First-principles data

formula, symmetry, system, theory, remark, result
intermetallic La2PtAuZn4, "Amm2, No. 38", "neutral Pt-on-La antisite (next to 3 Au and 10 Zn), supercell of 32 atoms", r²SCAN, -, DOS near EF (about ±0.4 eV) 0.500 states/eV per atom
K2NiBr5, I4mm, "neutral K interstitial, 32-atom cell", GGA-PBEsol, "doubtful: the moment doesn't fit the electron count, so bands are partly filled on this k-mesh", net magnetic moment of the simulation cell (spin only) 3.198 Bohr magnetons; highest spin moment of any atom 0.590 Bohr magnetons
calcium orthovanadate (Ca3V2O8), "C2/m, No. 12", "Hf replacing vanadium, on 1 of 8 sublattice sites", RS-DDH, -, computed energy gap between occupied and unoccupied states 3.152 eV; net magnetic moment of the simulation cell (spin only) 1 Bohr magnetons; highest spin moment of any atom 0.794 Bohr magnetons
intermetallic CaYIr4, "F-43m, No. 216", "neutral H interstitial defect, supercell of 24 atoms", OFR2, -, DOS near EF (about ±0.4 eV) 0.744 states/eV per atom